When Ga8ZnAg6 in R-3 is calculated with DFT-r2SCAN, the interband imaginary permittivity ε″ at 3 eV is 11 and the interband imaginary permittivity ε″ at 5 eV is 3.3. When In3Cu2Ca in P6/mmm is calculated with DFT-r2SCAN, the interband imaginary permittivity ε″ at 3 eV is 11 and the interband imaginary permittivity ε″ at 5 eV is 4.6. When TiMn3Co4 in Im-3m is calculated with DFT-r2SCAN, the interband imaginary permittivity ε″ at 3 eV is 25 and the interband imaginary permittivity ε″ at 5 eV is 7.6. When Al2Zn2AgCa in P-3m1 is calculated with DFT-r2SCAN, the interband imaginary permittivity ε″ at 3 eV is 14 and the interband imaginary permittivity ε″ at 5 eV is 4.3. When In4Sr3Ba2 in P-3m1 is calculated with DFT-r2SCAN, the interband imaginary permittivity ε″ at 3 eV is 6.5 and the interband imaginary permittivity ε″ at 5 eV is 3.6. We ran DFT-r2SCAN on Pd3Bi4 in C2/m and found that its interband imaginary permittivity ε″ at 0.5 eV is 86, its interband imaginary permittivity ε″ at 0.75 eV is 57, its interband imaginary permittivity ε″ at 1 eV is 44, its interband imaginary permittivity ε″ at 1.25 eV is 39, its interband imaginary permittivity ε″ at 1.5 eV is 35 and its interband imaginary permittivity ε″ at 2 eV is 23. When La3HfAs4 in Cmmm is calculated with r2SCAN+rVV10, the interband imaginary permittivity ε″ at 3 eV is 9.9 and the interband imaginary permittivity ε″ at 5 eV is 9.5. We ran DFT-r2SCAN on BiP5 in P2_1/m and found that its interband imaginary permittivity ε″ at 0.5 eV is 4.0, its interband imaginary permittivity ε″ at 0.75 eV is 4.9, its interband imaginary permittivity ε″ at 1 eV is 6.6, its interband imaginary permittivity ε″ at 1.25 eV is 9.3, its interband imaginary permittivity ε″ at 1.5 eV is 11 and its interband imaginary permittivity ε″ at 2 eV is 21. We ran DFT-r2SCAN on GaZnBa in C2/m and found that its interband imaginary permittivity ε″ at 0.5 eV is 31, its interband imaginary permittivity ε″ at 0.75 eV is 30, its interband imaginary permittivity ε″ at 1 eV is 27, its interband imaginary permittivity ε″ at 1.25 eV is 21, its interband imaginary permittivity ε″ at 1.5 eV is 15 and its interband imaginary permittivity ε″ at 2 eV is 14. When CrRh2Ir5 in I4/mmm is calculated with DFT-r2SCAN, the interband imaginary permittivity ε″ at 3 eV is 22 and the interband imaginary permittivity ε″ at 5 eV is 5.8. When Al3PtNb12 in Pmmm is calculated with DFT-r2SCAN, the interband imaginary permittivity ε″ at 3 eV is 20 and the interband imaginary permittivity ε″ at 5 eV is 11. We ran DFT-r2SCAN on ZnIr3Ti2 in P4/mmm and found that its interband imaginary permittivity ε″ at 3 eV is 23 and its interband imaginary permittivity ε″ at 5 eV is 14.